formula	space group	system	functional	remark	result	experiment
HfTiO4	P21/m	(010) surface, 7.3 Å film	MACE-MPA-0 (machine-learned potential)	doubtful: the cells may differ in a second way, such as a distortion that only some of them made, so their differences needn't come from the stated change	E_surf 0.51 J/m2	-
hexagonal WMo3Se8	P-6m2, no. 187	O_{i}^×, 36-atom cell	r²SCAN+rVV10	doubtful: the cells may differ in a second way, such as a distortion that only some of them made, so their differences needn't come from the stated change	calculated widest gap in the density of states around E_F 0.739 eV; calculated E_LUMO − E_HOMO 0.739 eV	-
cubic Mn3Al	Fm-3m, no. 225	-	WC	not the ground state; doubtful: the run may have ended in a false, metastable or unconverged electronic or spin state	net magnetization 0.65 Bohr magnetons per atom	-
orthorhombic LaTe2	Pma2, no. 28	(100) facet, 6.8 Å film	BLYP	-	E_vac − E_F 3.82 eV	-
RuIrSi2	-	thin (110)-oriented layer, about 15 Å thick, with Pd for the outermost Ru	rev-vdW-DF2	-	calculated band gap 0.00 eV	-
rhombohedral TiAl3O6	R3, no. 146	V_{Ti}^×, 40-atom cell, from the pure elements	GGA-PBEsol	-	defect formation enthalpy ΔH_f 1.02 eV	-
trigonal Co3AlFe2	P-3m1, no. 164	-	EAM (force field)	-	bulk elastic modulus 163 GPa	-
Li16Ta2P8O	R-3	-	GGA-PBEsol	-	cell parameter a 7.012 angstrom; c lattice constant 29.84 angstrom; crystal density 2.888 g/cm³; average nearest-neighbor distance ⟨d_NN⟩ 2.334 angstrom; mean nearest-neighbour (NN) distance of tantalum for a coordination number of 4 2.362 angstrom	-
monoclinic VW2Si6	C2/m, no. 12	-	r²SCAN+SOC	doubtful: it includes the strain energy of another functional's geometry	formation energy from the elements -0.33 eV atom⁻¹	-
trigonal WSSe	P-3m1, no. 164	two-dimensional crystal, 1 layer	HSE06@PBE	doubtful	VBM depth below vacuum 5.95 eV	-
trigonal TaNbN	P31m, no. 157	C_{N} (site 2 of 2), 1 in 9	PET-OMat-S (machine-learned potential)	-	substitutional energy 1.18 eV	-
rhombohedral LiAlS2	R3m, no. 160	(11-20) facet, 9.5 Å film	PBE+D3(BJ)	-	calculated minimum direct energy gap 2.289 eV	-
orthorhombic WMo	Imma, no. 74	V_{W}^×, 36-atom cell	r²SCAN	-	average outward displacement of the defect's nearest neighbors -0.011 angstrom; displacement d_max of the most displaced host atom 0.030 angstrom	-
trigonal NbMoN2	P3m1, no. 156	Se_{N} (site 2 of 4), 25% Se	GGA-PBE	-	cell parameter a 2.977 angstrom; c lattice constant 12.50 angstrom; average nearest-neighbor distance at the 6-coordinate dopant site 2.666 angstrom; change in average atomic volume 14.82 %	-
trigonal TaVC	P3m1, no. 156	O_{C}, 1 in 9	GGA-PBE	-	substitutional energy -1.91 eV	-
wurtzite ZnSe	P63mc, no. 186	(10-10) facet, 6.9 Å film	HSE06@PBE	-	calculated minimum direct energy gap 2.861 eV	bulk ZnSe (wurtzite, P63mc): band gap = 2.8 eV (300 K, direct)
trigonal SiGe	P3m1, no. 156	Co_{Si} (site 1 of 3), 1 in 12	GGA-PBE	doubtful: the moment doesn't fit the electron count, so bands are partly filled on this k-mesh	total spin magnetic moment of the cell 0.778 μB; maximum site-projected spin moment 0.637 μB	-
tetragonal V2MnFe	P4/mmm, no. 123	-	DFT-LDA	doubtful: it includes the strain energy of another functional's geometry	formation energy from the elements -0.26 eV atom⁻¹	-
monoclinic Mg3ZnO4	C2/m, no. 12	(010) facet, 6.0 Å film	PET-OMat-S (machine-learned potential)	-	E_surf 1.84 J/m2	-
Sn3GeSe4	Cm	sheet, 2 layers	DFT-LDA	doubtful	E_vac − E_CBM 3.87 eV	-
trigonal Cr2NCl	P3m1, no. 156	(11-20) facet, 4.7 Å film	GGA-PBEsol	doubtful	E_surf 0.98 J/m2	-
NaO4I	C2/c	N substituting for O, 1 in 16	HSE06@PBE	-	calculated widest gap in the density of states around E_F 2.556 eV; calculated E_LUMO − E_HOMO 2.556 eV; total spin magnetic moment of the cell 1 μB; maximum site-projected spin moment 0.297 μB	-
monoclinic ScSi2NbTe8	Cm, no. 8	-	PET-OMAD-S (machine-learned potential)	-	formation energy from the elements -0.37 eV atom⁻¹	-
rhombohedral InGaSe2	R3m, no. 160	two-dimensional crystal, 3 layers	TPSS	doubtful	VBM depth below vacuum 5.70 eV	-